DFT results

Task: estimate the HSE06 hybrid DFT result for Ba4Bi2Te in I4/mmm.
Answer: calculated E_g (direct) 0.34 eV

Task: estimate the HSE06 hybrid DFT result for MgH2 in I41/amd.
Answer: calculated E_g (direct) 5.80 eV

Q: What does r2SCAN meta-GGA give for La4Pt11Au3 in R-3m?
A: The mass per unit volume is 15.49 g/cm3, the formation energy ΔE_cp relative to the most competing phases is 22 meV/atom, the energy of cohesion is 5.81 eV/atom and the total density of states (TDOS) at E_F is 0.63 per eV per atom.

Task: estimate the r2SCANh result for Ba2PbTiO5 in P4mm.
Answer: formation energy -2.7 eV/atom

Task: estimate the r2SCAN+rVV10 result for Cs2Rb2BeP2 in R-3m.
Answer: net spin moment 0.0 μ_B/atom

Experiment gives Sb2O3 (cubic, Fd-3m) a formation enthalpy of -708.8 kJ/mol (298 K).
Q: What does DFT (PBE) give for Sb2O3 in I2_13?
A: The formation energy is -1.2 eV/atom.

Task: estimate the r2SCAN meta-GGA result for CrOsO4 in Pnc2.
Answer: mass per unit volume 8.30 g/cm3 and energy of cohesion 5.49 eV/atom

Task: estimate the r2SCAN+U with independent particles and HSE06's gap, at 589 nm result for NaLi2MoF6 in R3 (gap: HSE06, wavelength: 589, thickness: 500).
Answer: n at 589 nm (for ħω < direct E_g) 1.50 and refractive-index anisotropy Δn at 589 nm (when below the direct energy gap) 0.005

Q: What does HSE06 hybrid DFT give for Sr2OTe in P3_121?
A: The formation energy is -2.3 eV/atom.

Q: What does r2SCAN meta-GGA give for KBaSb in P6_3/mmc?
A: The calculated E_gap is 0.4 eV.

Q: What does DFT (PBEsol) give for LiPd3 in Pm-3m?
A: The formation energy is -0.2 eV/atom.

Task: estimate the r2SCAN+U+rVV10 result for Ca4FeO5 in R-3m.
Answer: calculated E_gap 2.7 eV